Relaxed structures from a DFT study of a Ga vacancy near the interface of SiO2 on GaN(1-100)

They can include metastable forms and reference structures, such as a clean host or a free molecule. Learned potentials proposed many of the starting structures, and made any amorphous part.

A periodic cell (Ga79H4N80O70Si35, charge -3), relaxed in HSE06:
268
Lattice="12.7344 0 0 0 10.3688 0 -0.7418 0.9081 25.2844" pbc="T T T"
N 10.896 4.707 0.413
Ga 10.907 2.72 0.621
N 4.582 4.837 0.625
Ga 1.391 8.047 0.624
N 1.473 10.036 0.592
Ga 1.413 2.794 0.678
N 7.71 4.618 0.69
N 1.408 4.75 0.661
Ga 10.933 7.936 0.679
Ga 7.745 8.019 0.717
N 10.851 9.893 0.655
Ga 4.599 2.871 0.812
Ga 4.554 8.056 0.823
N 4.626 10.011 0.828
Ga 7.731 2.696 0.938
N 7.701 9.988 0.906
Ga 12.524 0.252 1.534
N 12.54 2.193 1.529
Ga 12.494 5.41 1.499
Ga 9.344 5.351 1.578
Ga 2.968 5.473 1.61
N 9.34 7.303 1.62
N 12.557 7.368 1.576
Ga 2.989 0.283 1.706
N 2.989 2.232 1.674
N 9.38 2.168 1.695
Ga 6.175 5.421 1.674
N 2.924 7.418 1.669
N 6.16 7.365 1.689
Ga 9.352 0.232 1.76
N 6.113 2.206 1.827
Ga 6.153 0.267 1.851
N 12.515 4.773 3.337
Ga 12.485 2.795 3.443
N 2.979 4.802 3.43
N 9.346 4.758 3.412
Ga 12.531 7.998 3.434
N 12.553 9.941 3.364
Ga 2.964 2.843 3.513
N 6.154 4.791 3.493
Ga 2.938 8.016 3.516
Ga 6.168 7.991 3.542
Ga 9.359 7.964 3.481
N 9.34 9.904 3.524
N 2.975 9.971 3.494
Ga 6.166 2.839 3.619
Ga 9.423 2.793 3.57
N 6.147 9.939 3.608
N 10.983 2.092 4.236
Ga 1.347 0.241 4.378
Ga 10.968 0.248 4.41
N 1.374 2.191 4.363
N 4.543 2.193 4.443
N 7.773 2.172 4.44
Ga 1.341 5.402 4.351
Ga 4.55 5.43 4.407
Ga 7.787 5.395 4.405
Ga 10.951 5.377 4.389
N 7.762 7.342 4.418
N 1.363 7.356 4.408
N 4.542 7.378 4.423
N 10.962 7.366 4.351
Ga 4.542 0.239 4.466
Ga 7.782 0.219 4.467
Ga 1.292 2.802 6.226
N 1.373 4.771 6.188
N 4.557 4.789 6.236
N 7.751 4.764 6.232
N 10.938 4.965 6.191
Ga 10.954 7.936 6.234
N 1.374 9.94 6.198
N 10.947 9.898 6.224
Ga 4.546 2.83 6.27
Ga 7.815 2.797 6.289
Ga 1.362 8.002 6.253
Ga 4.544 8.008 6.272
Ga 7.765 7.992 6.264
N 7.748 9.926 6.269
N 4.543 9.955 6.276
Ga 12.503 0.261 7.136
N 2.966 2.19 7.131
Ga 2.938 5.409 7.126
Ga 6.173 5.403 7.141
Ga 9.394 5.361 7.126
Ga 12.482 5.369 7.119
Ga 2.926 10.614 7.143
Ga 6.165 10.611 7.148
Ga 9.38 10.624 7.148
N -0.082 2.103 7.232
N 6.129 2.19 7.153
N -0.172 7.362 7.219
N 2.957 7.365 7.203
N 6.14 7.357 7.169
N 9.338 7.356 7.173
N 9.175 2.089 7.302
Ga -0.243 2.802 8.918
Ga 2.938 2.811 8.944
Ga 6.176 2.814 8.975
Ga 9.347 2.802 8.982
N -0.218 4.772 9.002
N 2.952 4.779 8.973
N 6.165 4.776 8.995
N 9.347 4.764 9.011
Ga -0.186 8.001 9.037
Ga 2.949 8.015 9.043
Ga 6.146 8.006 8.992
Ga 9.366 7.997 8.973
N -0.212 9.932 9.005
N 9.354 9.933 9.012
N 2.95 9.959 8.987
N 6.146 9.956 8.983
Ga 7.752 10.63 9.85
N 1.377 2.173 9.896
N 4.559 2.177 9.867
Ga 1.358 5.431 9.89
Ga 4.554 5.424 9.857
Ga 7.773 5.383 9.917
Ga 10.929 5.385 9.924
N 7.754 7.339 9.869
Ga 1.36 10.588 9.905
Ga 4.547 10.589 9.882
Ga 10.943 10.598 9.887
N 7.715 2.206 10.003
N 10.931 2.183 9.959
N 10.952 7.34 9.954
N 4.547 7.379 9.979
N 1.406 7.379 10.086
Ga 4.548 2.837 11.649
Ga 1.377 2.865 11.634
Ga 7.768 8.031 11.628
N 1.361 4.831 11.727
N 4.559 4.798 11.679
Ga 10.95 8 11.745
N 10.947 9.944 11.731
N 4.529 9.954 11.721
N 7.715 9.972 11.672
Ga 7.708 2.826 11.815
Ga 10.935 2.835 11.756
N 7.782 4.772 11.812
N 10.904 4.787 11.813
Ga 4.576 8.02 11.822
N 1.385 9.927 11.756
Ga 1.4 8.008 11.976
N 2.953 2.229 12.54
N -0.165 2.142 12.628
Ga 2.982 5.403 12.642
Ga 6.144 5.37 12.64
N 6.246 7.331 12.615
N 9.317 7.419 12.649
Ga 6.131 10.543 12.646
Ga 9.321 10.578 12.571
N 6.076 2.136 12.746
N 9.335 2.141 12.654
Ga -0.219 5.361 12.734
Ga -0.204 10.539 12.673
Ga 2.956 10.612 12.697
Ga 9.342 5.436 12.79
N -0.245 7.319 12.905
N 3.111 7.363 13.11
H 9.372 2.402 13.637
Si 0.041 2.767 14.236
Si 2.893 2.866 14.165
O 5.975 4.412 14.189
O 2.888 4.452 14.16
Si 6.376 7.971 14.243
Si 9.218 8.184 14.237
O 6.093 9.54 14.187
O 9.163 9.777 14.184
H 2.89 10.293 14.187
Si 5.739 2.842 14.326
O -0.188 4.345 14.259
O -0.228 9.617 14.269
Si 12.144 8.079 14.488
O 9.455 5.063 14.599
O 1.506 2.318 14.803
O 4.263 2.369 14.855
Si 3.641 7.481 14.857
O 7.831 7.615 14.892
O 10.603 7.764 14.938
O 5.22 7.096 14.967
O 11.658 1.946 15.075
O 6.657 2.18 15.454
O 3.677 8.912 15.679
O 2.858 6.458 15.838
O 0.152 7.394 15.752
Si 9.355 4.745 16.158
O 7.896 4.176 16.531
Si 11.365 2.334 16.599
O 10.374 3.573 16.613
Si 7.255 2.747 16.826
O 8.234 1.532 17.174
O 0.02 2.759 17.291
O 9.609 5.899 17.266
Si 3.9 9.161 17.271
O 10.77 1.075 17.418
Si 0.097 7.598 17.359
Si 2.788 6.426 17.458
O 0.406 9.171 17.579
O 2.805 10.297 17.65
O 1.248 6.601 17.921
O 3.634 7.712 17.963
O 5.286 9.629 17.997
O 6.283 3.005 18.075
O 3.41 5.106 18.149
Si 9.361 1.126 18.207
O 11.492 7.303 18.193
Si 1.45 9.992 18.478
Si 10.123 6.569 18.632
Si 0.437 2.514 18.824
O 9.027 10.072 18.811
O 0.822 0.972 19.055
O 1.659 3.461 19.131
O 8.953 7.559 19.136
O 9.429 2.278 19.342
O 4.162 2.853 19.42
Si 3.103 4.057 19.351
Si 5.745 2.593 19.528
Si 5.628 9.872 19.589
O 1.852 9.013 19.67
O 6.043 1.044 19.811
O 11.973 2.944 19.793
Si 8.561 8.942 19.846
O 10.435 5.642 19.945
O 6.943 9.015 20.038
Si 10.606 2.417 20.449
O 4.312 9.604 20.511
O 6.416 3.426 20.745
O 3.103 4.734 20.803
Si 2.926 8.801 20.84
O 3.362 7.272 20.916
O 10.887 0.929 20.962
O 8.17 5.344 21.145
O 5.479 5.808 21.213
O 9.425 9.131 21.213
Si 9.771 5.115 21.341
O 10.106 3.534 21.488
Si 3.889 5.913 21.543
Si 6.704 4.797 21.555
O 12.059 9.014 21.777
Si 10.714 9.935 21.816
O 2.055 9.166 22.13
O 10.354 5.795 22.712
Si 0.583 9.313 22.802
O 3.478 5.816 23.106
O 0.328 10.897 23.108
O 6.718 4.684 23.164
O 10.523 10.45 23.315
O 2.642 0.877 23.837
O 8.209 11.052 23.831
O 8.274 6.598 23.922
O 5.427 11.067 23.886
Si 9.876 6.474 24.133
O 5.631 6.807 24.09
O 0.56 8.448 24.149
Si 9.737 1.044 24.319
Si 1.115 1.292 24.274
O 0.836 2.859 24.343
Si 6.906 5.86 24.265
O 10.077 2.605 24.36
Si 4.048 6.626 24.386
O 10.419 7.943 24.368
Si 4.034 1.296 24.514
O 4.062 2.89 24.54
O 3.5 8.108 24.52
H 7.018 8.727 24.482
Si 6.856 1.168 24.561
O 6.908 2.741 24.647
H 0.696 6.008 24.988

A periodic cell (Ga79H4N80O70Si35, charge +4, net moment 1 μB), relaxed in HSE06:
268
Lattice="12.7344 0 0 0 10.3688 0 -0.7418 0.9081 25.2844" pbc="T T T"
N 10.902 4.69 0.427
Ga 10.913 2.724 0.632
N 4.573 4.838 0.639
Ga 10.936 7.942 0.638
Ga 1.408 8.057 0.588
N 1.459 10.04 0.626
Ga 1.402 2.784 0.731
N 7.71 4.589 0.718
N 1.413 4.734 0.662
Ga 7.736 8.028 0.684
N 10.859 9.886 0.665
Ga 4.602 2.886 0.809
Ga 4.557 8.062 0.788
N 4.628 10.014 0.836
N 7.714 9.992 0.93
Ga 7.76 2.692 1.019
Ga 12.504 5.437 1.365
Ga 12.517 0.24 1.497
Ga 9.318 5.364 1.463
Ga 6.169 5.431 1.634
Ga 2.979 5.487 1.578
N 9.353 7.302 1.641
N 12.553 7.375 1.597
Ga 9.365 0.214 1.731
Ga 2.994 0.281 1.687
N 2.99 2.231 1.704
N 12.492 2.188 1.668
N 2.923 7.424 1.674
N 6.166 7.372 1.688
Ga 6.15 0.267 1.835
N 9.459 2.159 1.844
N 6.117 2.203 1.859
N 12.527 4.77 3.342
N 2.965 4.816 3.442
N 9.341 4.759 3.434
Ga 9.321 8.003 3.446
Ga 12.562 8.043 3.403
N 12.511 9.995 3.405
Ga 12.507 2.817 3.495
Ga 2.975 2.859 3.502
N 6.16 4.809 3.503
Ga 2.954 8.033 3.485
Ga 6.148 8.006 3.507
N 2.964 9.986 3.51
Ga 9.397 2.814 3.635
Ga 6.142 2.859 3.613
N 6.149 9.95 3.621
N 9.364 9.944 3.553
Ga 10.948 5.547 3.934
Ga 1.364 5.458 4.316
Ga 7.762 0.23 4.445
Ga 10.961 0.184 4.447
Ga 1.359 0.251 4.364
N 1.354 2.207 4.388
Ga 7.759 5.448 4.374
Ga 4.548 5.451 4.381
N 1.354 7.395 4.417
N 4.54 7.392 4.43
N 7.765 7.378 4.426
N 10.959 7.357 4.382
Ga 4.539 0.249 4.454
N 4.534 2.203 4.468
N 7.774 2.188 4.458
N 10.946 2.185 4.81
Ga 1.277 2.821 6.186
Ga 7.845 2.815 6.242
N 1.333 4.776 6.179
N 4.553 4.782 6.228
N 7.776 4.768 6.225
Ga 10.954 7.929 6.231
Ga 7.732 8.043 6.237
Ga 1.391 8.053 6.229
N 10.95 9.837 6.229
N 1.346 9.999 6.222
N 10.943 2.658 6.254
Ga 4.545 2.826 6.268
Ga 4.544 8.031 6.257
N 4.541 9.982 6.283
N 7.777 9.983 6.282
N 9.679 2.179 6.996
N 12.191 2.184 6.979
N 2.881 2.207 7.13
N 6.22 2.204 7.147
Ga 2.987 5.433 7.134
Ga 6.117 5.424 7.15
Ga 9.417 10.558 7.127
Ga 12.471 10.558 7.133
N -0.191 7.378 7.215
N 2.943 7.382 7.193
N 6.151 7.372 7.16
N 9.354 7.364 7.171
Ga 2.937 10.615 7.164
Ga 6.155 10.611 7.161
Ga 0.076 5.534 7.325
Ga 9.042 5.534 7.352
Ga 12.427 2.815 8.921
Ga 2.94 2.834 8.955
Ga 6.171 2.836 8.976
Ga 9.406 2.813 8.97
N -0.251 4.77 8.988
N 2.937 4.795 8.958
N 6.172 4.792 8.982
N 9.359 4.761 9.011
Ga 6.139 8.014 9.004
Ga 9.369 8.045 9.029
N -0.219 9.98 8.98
N 2.943 9.968 8.986
N 6.145 9.96 8.973
N 9.358 9.988 8.973
Ga -0.191 8.043 9.096
Ga 2.951 8.025 9.056
N 1.309 2.179 9.784
N 4.558 2.183 9.83
N 7.781 2.211 9.875
N 10.927 2.194 9.942
Ga 4.552 5.435 9.871
Ga 1.389 5.451 9.946
N 7.764 7.348 9.861
Ga 1.371 10.581 9.929
Ga 4.548 10.588 9.89
Ga 7.733 10.619 9.864
Ga 10.939 10.604 9.931
Ga 7.731 5.399 9.992
Ga 10.921 5.432 9.988
N 4.545 7.381 9.963
N 10.946 7.373 9.961
N 1.387 7.393 10.072
Ga 1.335 2.845 11.607
Ga 4.553 2.83 11.644
N 1.339 4.808 11.715
N 4.554 4.788 11.658
Ga 7.761 8.027 11.663
N 4.539 9.942 11.705
N 10.94 9.944 11.73
N 7.718 9.973 11.656
Ga 7.723 2.819 11.789
Ga 10.932 2.848 11.796
N 7.78 4.761 11.808
N 10.898 4.793 11.805
Ga 4.579 8.011 11.827
Ga 10.944 7.999 11.811
N 1.375 9.924 11.761
Ga 1.382 8.004 12.024
N 2.929 2.21 12.473
N -0.178 2.137 12.602
N 9.33 2.139 12.627
Ga 2.974 5.361 12.634
N 6.23 7.316 12.621
Ga 9.315 10.576 12.6
N 6.095 2.134 12.683
Ga 6.132 5.356 12.664
N 9.303 7.416 12.658
Ga -0.218 10.545 12.707
Ga 6.137 10.543 12.652
Ga 2.968 10.603 12.689
Ga -0.227 5.36 12.779
Ga 9.335 5.439 12.842
N -0.252 7.313 12.918
N 3.085 7.341 13.068
H 9.341 2.413 13.611
Si 2.888 2.833 14.134
O 2.898 4.417 14.145
O 5.929 4.386 14.173
O 6.028 9.534 14.173
O 9.113 9.772 14.182
Si 0.036 2.736 14.251
Si 5.752 2.808 14.315
O -0.151 4.319 14.251
Si 6.351 7.972 14.262
Si 9.195 8.182 14.272
O -0.186 9.604 14.262
Si 12.144 8.082 14.538
O 9.491 5.054 14.595
O 1.515 2.239 14.742
O 4.262 2.269 14.752
Si 3.586 7.406 14.801
O 7.799 7.606 14.891
O 10.595 7.78 14.932
O 11.648 1.912 15.047
O 5.162 7.132 14.979
H 3.374 9.784 15.083
O 6.658 2.127 15.417
O 3.606 8.986 15.611
O 2.777 6.479 15.801
O 0.15 7.405 15.783
Si 9.366 4.708 16.171
O 7.903 4.111 16.449
Si 11.369 2.288 16.602
O 10.405 3.549 16.584
Si 7.274 2.689 16.808
O 8.25 1.47 17.125
O 0.049 2.695 17.248
O 9.586 5.873 17.258
O 10.772 1.028 17.399
Si 2.76 6.413 17.448
Si 0.07 7.611 17.408
Si 3.887 9.217 17.38
O 0.363 9.189 17.611
O 2.741 10.315 17.57
O 3.673 7.706 17.83
O 1.251 6.638 17.944
O 6.296 2.961 18.04
O 5.265 9.687 18.04
O 3.408 5.108 18.106
Si 9.358 1.069 18.19
O 11.459 7.285 18.195
Si 1.413 10.019 18.492
Si 10.095 6.537 18.637
Si 0.432 2.533 18.811
O 9.034 10.013 18.788
O 0.84 1 19.095
O 1.633 3.511 19.106
O 8.924 7.51 19.158
O 9.409 2.224 19.321
O 4.148 2.829 19.34
Si 3.104 4.046 19.316
Si 5.734 2.597 19.501
O 1.924 9.03 19.631
O 11.932 2.95 19.735
Si 5.652 9.897 19.654
Si 8.56 8.909 19.846
O 6.056 1.066 19.855
O 10.43 5.596 19.931
O 6.946 9.011 20.058
Si 10.589 2.397 20.418
O 4.332 9.605 20.557
O 6.372 3.473 20.705
O 3.162 4.717 20.771
O 3.331 7.271 20.916
Si 2.938 8.812 20.852
O 10.902 0.927 20.974
O 8.171 5.349 21.182
O 5.498 5.875 21.247
O 9.424 9.114 21.217
Si 9.765 5.072 21.317
O 10.082 3.493 21.482
Si 6.691 4.815 21.531
Si 3.897 5.917 21.514
O 12.057 8.998 21.781
Si 10.713 9.923 21.791
O 2.051 9.19 22.132
O 10.352 5.752 22.709
Si 0.577 9.303 22.787
O 3.496 5.801 23.096
O 0.307 10.882 23.141
O 6.691 4.662 23.163
O 10.53 10.414 23.324
O 8.224 11.053 23.849
O 2.626 0.925 23.876
O 5.452 11.109 23.919
O 8.275 6.585 24.004
Si 9.883 6.45 24.084
Si 6.895 5.821 24.249
O 5.642 6.811 24.181
O 0.559 8.437 24.153
Si 9.759 1.037 24.29
Si 1.087 1.303 24.272
O 10.114 2.595 24.421
O 0.745 2.855 24.418
Si 4.043 6.619 24.357
O 10.463 7.892 24.399
Si 4.04 1.322 24.507
O 3.478 8.094 24.526
H 7.076 8.731 24.461
Si 6.886 1.197 24.566
O 4.104 2.912 24.564
O 7.038 2.761 24.736
H 0.729 5.934 24.967
